Computed values

Formula & Symmetry & Case & Method & Formation energy [eV per atom] & experiment \\
\hline
Sc3Zr2Pt3 & P63/mcm & - & r2SCAN meta-GGA & -1.0 & - \\
Ga$_2$ZnRbAs$_3$ & Immm, No. 71 & - & r2SCAN+rVV10 & -0.4 & - \\
WC & Fm-3m & no spin & DFT (PBE) & 0.3 & WC (α, P-6m2): formation enthalpy = -9.67 kcal/mol (298.15 K) \\
MnF3 & C2/m & - & r2SCAN+U & -2.7 & MnF3 (C2/c): formation enthalpy = -1071 kJ/mol (298.15 K) \\
NdFe4P12 & Im-3 & - & r2SCAN meta-GGA & -0.5 & - \\
MgAl2SbSe4 & P-3m1 & - & r2SCAN+rVV10 & -1.0 & - \\
cubic perovskite TaRbO$_3$ & - & - & r2SCAN meta-GGA & -2.8 & - \\
InZnNiMn$_3$ & P3m1, No. 156 & - & r2SCAN meta-GGA & -0.1 & - \\
HoLiF$_4$ & Pmma, No. 51 & - & r2SCAN+rVV10 & -4.0 & - \\
LiCoN & P21/c & - & r2SCAN+rVV10 & -0.3 & - \\
ordered Ni$_2$Sn$_{0.5}$Ge$_{0.5}$ & Pmn2$_1$, No. 31 & - & r2SCAN meta-GGA & -0.1 & - \\
FeAgNa$_2$F$_6$ & Fm$\bar{3}$m, No. 225 & - & r2SCAN+U & -2.4 & - \\
PdMnCs$_2$F$_6$ & Fm$\bar{3}$m, No. 225 & - & r2SCAN meta-GGA & -2.6 & - \\
MgLa$_2$O$_4$ & I4/m, No. 87 & - & r2SCAN+U & -3.3 & - \\
L21 MnPd$_2$Sb & - & - & r2SCAN meta-GGA & -0.4 & - \\
CO$_2$Cl$_2$ & R$\bar{3}$m, No. 166 & - & r2SCAN+D4 & -0.9 & - \\